Task: estimate the ωB97M-V//r2SCAN+rVV10 result for AlMe3 adsorbed on bare Si(111), with adatoms and rest atoms (2×2) (coverage 0.65 per nm², intact) (remark: the same calculation in r2SCAN+rVV10 missed its lab check; counts from the monomer, though the vapour can be largely dimers; at best metastable, as a reacted form is lower in r2SCAN+rVV10).
Answer: adsorption energy (negative if bound) -1.16 eV

Task: estimate the HSE06 + Boltzmann transport with a constant mean free path result for inverse perovskite Ba3PbO (r2SCAN structure) (remark: the same calculation in r2SCAN missed its lab check; without dispersion, so weakly bound layers or chains may lie too far apart; its Fermi surface is small, so slight doping could change this greatly; it has a gap, or nearly one, in some functional, so may be no metal; the mean Hall coefficient's sign depends on the scattering that is assumed; may not be converged).
Answer: ordinary weak-field Hall coefficient at 295 K (negative if electron-like) -776 ×10⁻¹⁰ m³/C

Task: estimate the transition-state theory on RPBE with r2SCAN+rVV10's prefactor result for a single cobalt adatom on Ta(110) whose surface layer is a quarter Al (remark: not checked against measurements; the added element's arrangement is assumed; the prefactor is assumed, and may be tenfold off).
Answer: rate per path of exchange with a surface atom (25 °C) 0.00039 s⁻¹, rate per path of exchange with a surface atom (100 °C) 0.69 s⁻¹, rate per path of exchange with a surface atom (250 °C) 3500 s⁻¹ and rate per path of exchange with a surface atom (400 °C) 400000 s⁻¹

Task: estimate the r2SCAN-D4//ωB97X-D3(BJ) result for the dissociation of an isolated TaCl4(O2CH) molecule into TaCl3(O2CH) and Cl⁻ upon capture of a free electron (remark: not checked against measurements).
Answer: thermochemical threshold energy at 0 K 0.44 eV

Task: estimate the RPBE on rescaled r2SCAN geometries result for an unsupported 1.19-nm-thick nanosheet with (111) faces, made of cubic W [Im-3m, No. 229] (13 atomic layers) (remark: this method missed its lab check on elements' work functions).
Answer: work function 4.00 eV

Task: estimate the HSE06 result for (N2)_i in amorphous In–Ga–Zn–O (In:Ga:Zn = 2:1:1) (Fermi level at the conduction band minimum, against N2 gas) (remark: a learned potential made the glass; not checked against measurements; without dispersion).
Answer: standard deviation over sites beside voids of the formation energy (charge 0) 0.68 eV

Task: estimate the transition-state theory on ωB97M-V//r2SCAN+rVV10 result for RuO4 adsorbed on a full inhibitor layer of (dimethylamino)trimethylsilane (bound by SiMe3(NMe2) + H* → SiC3H9* + C2H7N; 0.7 per nm²) on methylated amorphous SiO2 (a model of SiOCH), with 2.8 Si-CH3 and 1.4 OH per nm² (1.45 nm² cell) (remark: not checked against measurements; one patch of a glass that a learned potential made; the slab may have a lower form; with estimated vibrations).
Answer: Arrhenius activation energy of molecular desorption (250 °C) 0.47 eV, log10 of the rate constant of molecular desorption in s⁻¹ (150 °C) 9.8, log10 of the rate constant of molecular desorption in s⁻¹ (250 °C) 10.9 and log10 of the rate constant of molecular desorption in s⁻¹ (350 °C) 11.6

Q: What does RPBE//r2SCAN+rVV10 give for the reaction HCl(g) → HCl(surface, split or whole) on hydroxylated monoclinic HfO2(-111) at 2.3 terminal and 2.3 bridging OH per 100 Å², after adsorbing 1.5 HCl per 100 Å² (1.31 nm² cell) (remark: not checked against measurements)?
A: The mean reaction energy (from zero up to this coverage) is -1.20 eV and the mean reaction energy (from 0.8 per nm² up to this coverage) is -1.13 eV.

Task: estimate the RPBE on PBEsol geometries result for C interstitial at the 60° 1/2⟨110⟩ dislocation in cubic Ir [Fm-3m, No. 225] (Burgers vector 1/2⟨110⟩, line along ⟨110⟩, glide plane (111), one defect per 8.1 Å of line) (remark: the same calculation in r2SCAN missed its lab check in other metals).
Answer: binding energy to the dislocation (positive if they attract) 1.36 eV

Task: estimate the ωB97M-V/SMD//B3LYP-D4 result for the second transition state in the aqueous cleavage of the Si-O bond of Si(OSiH3)(OH)2-OSiH3 (a cluster model of SiO2) by HF with HCl (3 further explicit waters, etchant at 1 mol/L, its parts already together, associative path; at this point: H transfer).
Answer: Si-O Wiberg bond order (bond to the leaving group) 0.47, intrinsic atomic orbital charge on the central Si 1.94 e and intrinsic atomic orbital charge on the leaving O -0.91 e

Q: What does LAK on r2SCAN geometries give for an In atom (bonded to 5 O; to 6 O without the defect; 2.49 Å from the defect) at an O vacancy (charge +2; the missing O was bonded to 3 In and 1 Ga; nearest metals In at 2.2 Å, Ga at 2.3 Å, In at 2.5 Å, In at 2.6 Å and Ga at 3.8 Å) in amorphous ternary oxide containing indium and gallium in a mole ratio of 1 to 1 (remark: such values missed their lab check, which had only other elements; a learned potential made the glass)?
A: The quadrupole coupling C_Q of ¹¹⁵In is 326 MHz.

Task: estimate the rev-vdW-DF2//r2SCAN+rVV10 result for the reaction N-AlMeCl* + NH2 → N-AlCl(CH2)* + NH3 (hydrogen abstraction by a radical; following N-H* + AlMe2Cl → N-AlMeCl* + CH4; the grafted Al is bonded to one N and one NH2 of the surface) on AlN(10-10), with one NH2 on each top Al and one H on each top N (0.93 nm² cell) (remark: not checked against measurements; no other adsorption site was searched).
Answer: adsorption energy before reaction (negative if bound) -0.25 eV

Task: estimate the r2SCAN+rVV10//rev-vdW-DF2 result for the reaction CHC* → CH* + C* on Al/Sc-terminated Al3Sc(111) precovered with 13.8 Al per nm² (1.16 nm² cell) (remark: the same calculation in rev-vdW-DF2 missed its lab check on clean surfaces' barriers; the barrier may be too high, as the path starts above the reactants' lowest state).
Answer: activation barrier from the adsorbed reactant 0.98 eV, reverse activation barrier from the separately adsorbed products 2.08 eV and energy of the transition state less that on the clean surface, both relative to the gas -0.35 eV

Task: estimate the ωB97M-V with measured sublimation enthalpies result for the reaction Rh(MeCp)(chd)(g) + 24 HCOOH(g) → Rh(s) + 36 CO(g) + 39/2 H2(g) + 12 H2O(g) (chd: 1,3-cyclohexadiene) (remark: this method missed its lab check).
Answer: reaction enthalpy at 298 K 22.24 eV

Q: What does ωB97M-V//r2SCAN+rVV10 give for the reaction APTES → SiC9H23NO3* (in which the surface's N-Si bond parts; APTES = (3-aminopropyl)triethoxysilane) on amorphous Si3N4 with surface densities of 4.3 NH2 and 4.3 NH per nm² (1.16 nm² cell) (remark: r2SCAN+rVV10 missed its lab check on barriers; its edge-sharing tetrahedra may be unusually reactive; one patch of a glass that a learned potential made; the slab has a lower form)?
A: The transition-state energy (relative to the separated reactants) is 0.09 eV.

Q: What does LC-ωPBE-D3(BJ)/SMD//B3LYP-D4 give for the aqueous oxidation of the Si-Si bond of SiF-Si at a corner of a ten-atom cage cut from silicon and capped with H, as on a (111) face (a cluster model of silicon) by H2O2 (3 further explicit waters, etchant at 1 mol/L, multistep oxidation) (remark: this method missed its lab check; in ωB97M-V/SMD it lies below a neighboring minimum, so is no barrier from that side)?
A: The Gibbs energy of the first transition state relative to the separated reactants (Si-O forms and H transfer, 25 °C) is 67.6 kJ/mol.